Calculated properties

| Formula | Symmetry | Theory | Compression modulus [GPa] | experimental value |
|---|---|---|---|---|
| Sc₅La₂Ba₃O₁₃ | No. 123 | r²SCAN | 134 | - |
| Nb₃BaO₆ | No. 155 | r²SCAN | 126 | - |
| SrBi3Te4 | Pm-3m | r2SCAN+rVV10 | 50 | - |
| MnRu₂Sb | No. 225 | r²SCAN | 211 | - |
| CaAl2SiO6 | P21/c | r²SCAN | 146 | - |
| Hg₆Zr₁₃N₈ | No. 164 | r²SCAN | 153 | - |
| RaSi₅PN₉ | No. 31 | r²SCAN | 197 | - |
| Mg3Zr2S5 | P63/mmc | r²SCAN | 103 | - |
| Al₄Mn₃ | No. 71 | r²SCAN | 73 | - |
| RuO₂ | No. 87 | r²SCAN | 125 | RuO2 (P42/mnm): bulk modulus 270 GPa |
| LiTa2N3 | P63/mcm | r²SCAN | 258 | - |
| CsTi8Sb9 | P-6m2 | r2SCAN+rVV10 | 73 | - |
| Y2Cu2O2(OH)SeS | R3m | r2SCAN+D4 | 83 | - |
| KLa2Au4 | I4/mmm | r²SCAN | 35 | - |
| CuKO₂ | No. 62 | r2SCAN+U | 37 | - |
| ReV₅Si₂ | No. 115 | r²SCAN | 236 | - |
| Au₁₄Ba₁₃As₁₄ | No. 147 | r²SCAN | 56 | - |
| SnMg₂₂Te₂₄ | No. 111 | r2SCAN+rVV10 | 36 | - |
| Pt63Bi | Fm-3m | r²SCAN | 258 | - |
| ZnCo₂Mo | No. 225 | r²SCAN | 219 | - |
| Be₄CoSi | No. 216 | GGA-PBEsol | 159 | - |
| double perovskite NbLa₂LiO₆ | - | r²SCAN | 103 | - |
| W₇PtO₂₄ | No. 2 | r2SCAN+U | 50 | - |
| Mo₄Ti₂₀N₂₃ | No. 123 | r²SCAN | 302 | - |